First-principles data

Au1 Cu2 S2 [#139]
functional: r²SCAN
density of states within about 0.4 eV of the Fermi energy: 0.202 states/eV per atom

Ag1 Au2 Bi2 In1 [#115]
functional: r²SCAN
density of states within about 0.4 eV of the Fermi energy: 0.366 states/eV per atom

Ga1 Pd4 Zn1 Zr2 [#187], 2 + 2 superlattice
functional: PBEsol
density of states within about 0.4 eV of the Fermi energy: 0.565 states/eV per atom

Mn1 Ni1 S1 Se1 [#115], 4 + 4 superlattice
functional: rev-vdW-DF2
remark: doubtful: differences from other cells or methods may come from unequal k-meshes, smearings or other settings
density of states within about 0.4 eV of the Fermi energy: 0.734 states/eV per atom

TiSnSe2S2 [P2/m], 2 + 2 superlattice
functional: HSE06+D3(BJ)
density of states within about 0.4 eV of the Fermi energy: 0.094 states/eV per atom

MoWGe4 [Cmmm], 1 + 1 superlattice
functional: MS2
density of states within about 0.4 eV of the Fermi energy: 0.239 states/eV per atom

Cd1 Fe3 [#223]
functional: PBEsol
density of states within about 0.4 eV of the Fermi energy: 0.950 states/eV per atom
spin polarization around the Fermi energy: -52.55 %
maximum spin magnetic moment on a single atom: 2.426 μB
magnetocrystalline anisotropy energy (MAE, easy axis positive): 0.000 meV/atom
MCA energy density (+ easy axis, − easy plane): 0.000 MJ/m³
orbital magnetic moment of the most magnetic element: 0.058 μB

Au1 Cu1 Sn1 [#139]
functional: LDA (VWN)
density of states within about 0.4 eV of the Fermi energy: 0.313 states/eV per atom

Sr2CoGe [R3m]
functional: r²SCAN
density of states within about 0.4 eV of the Fermi energy: 1.008 states/eV per atom

Ge1 Pd1 Ti1 [#62]
functional: LAK
remark: doubtful: the average over energy may be far from the value at the Fermi level itself, and can even change the other way
density of states within about 0.4 eV of the Fermi energy: 0.392 states/eV per atom

Ti2RuIr [Fm-3m]
functional: optB88-vdW
density of states within about 0.4 eV of the Fermi energy: 1.229 states/eV per atom

Bi1 Cd1 N1 Sr2 [#123]
functional: TASK
density of states within about 0.4 eV of the Fermi energy: 0.118 states/eV per atom